Simulation summary

We ran HSE06 on VW3N4(100) [Imm2] (4.2 Å thick layer) (remark: doubtful: it includes the strain energy of another functional's geometry) and found that its surface energy is 2.54 J/m2.

When CrCo2(001) [Cmcm] (3.9 Å thick layer) is calculated with PET-OMat-S (machine-learned potential), the surface energy is 2.61 J/m2.

We ran PBEsol on HfZrAsP(11-20) [P-3m1] (7.4 Å thick layer) and found that its surface energy is 1.86 J/m2.

When CuPdBiSe3(010) [P2_12_12_1] (7.9 Å thick layer) is calculated with PET-OMat-S+D3(BJ) (machine-learned potential), the surface energy is 0.77 J/m2.